## ScCo4Sb2 (P42/mnm, tetragonal), Lu_Sc center, 1 of 4 replaced
r²SCAN results
average DOS within approximately ±0.4 eV of the Fermi level: 0.633 states/eV per atom
near-EF spin polarization: -52.09 %
net spin magnetisation per cell: 24.47 μ_B
highest spin moment of any atom: 1.660 μ_B

## W3SnS7Se (P3m1, trigonal), As_S center (site 7 of 7), 1 of 21 replaced
HSE results
average DOS within approximately ±0.4 eV of the Fermi level: 0.112 states/eV per atom

## Ga8N3P3Sb2 (P1, triclinic), Si_N center (site 3 of 3), 1 of 6 replaced
TASK results
average DOS within approximately ±0.4 eV of the Fermi level: 0.074 states/eV per atom

## CrZn6 (I4/mmm, tetragonal)
HSEsol results
average DOS within approximately ±0.4 eV of the Fermi level: 0.272 states/eV per atom
highest spin moment of any atom: 3.342 μ_B

## Ta3MoC4 (Pm-3m, cubic)
LDA results
average DOS within approximately ±0.4 eV of the Fermi level: 0.397 states/eV per atom

## Mg3AuZn8 (R3m, rhombohedral), Ga_Zn center (site 2 of 4), 12.5% Ga substitution
AM05 results
average DOS within approximately ±0.4 eV of the Fermi level: 0.253 states/eV per atom

## 2H-tantalum(IV) selenide (P63/mmc, hexagonal), Au_Ta center, 1 of 8 replaced
r2SCAN+D3(BJ) results
remark: doubtful: the cells may differ in a second way, such as a distortion that only some of them made, so their differences needn't come from the stated change
average DOS within approximately ±0.4 eV of the Fermi level: 0.400 states/eV per atom

## Pd7SnP2Te2 (I4/mmm, tetragonal), S_P center, 25% S substitution
TM results
average DOS within approximately ±0.4 eV of the Fermi level: 0.434 states/eV per atom

## Zn3Ga5 (R-3m)
SG4 results
remark: doubtful
average DOS within approximately ±0.4 eV of the Fermi level: 0.374 states/eV per atom

## HfPd2Te6 (P-3m1, trigonal)
HSE06+D3(BJ) results
average DOS within approximately ±0.4 eV of the Fermi level: 0.363 states/eV per atom

## La3In3Ga (P-1, triclinic), In_Ga⁰ center, 28-atom host supercell
GGA-PBEsol results
average DOS within approximately ±0.4 eV of the Fermi level: 0.911 states/eV per atom

## La14InSn (P4/mmm, tetragonal), V_La⁰ center (site 5 of 5), 32-atom host supercell
HSE results
average DOS within approximately ±0.4 eV of the Fermi level: 1.049 states/eV per atom

## La4Bi2AsN2 (C2/m, monoclinic), Sb_Bi center, 1 of 6 replaced
HISS results
average DOS within approximately ±0.4 eV of the Fermi level: 0.249 states/eV per atom

## Zr7C2N5 (C2/m), neutral N vacancy (site 1 of 3), 42-atom cell
GGA-PBEsol results
average DOS within approximately ±0.4 eV of the Fermi level: 0.273 states/eV per atom

## TiTa6Nb2 (P-3m1), Mn substituting for Nb, 1 in 8
r²SCAN results
average DOS within approximately ±0.4 eV of the Fermi level: 1.275 states/eV per atom

## NbVMoAl (Ama2, orthorhombic)
LDA results
average DOS within approximately ±0.4 eV of the Fermi level: 1.148 states/eV per atom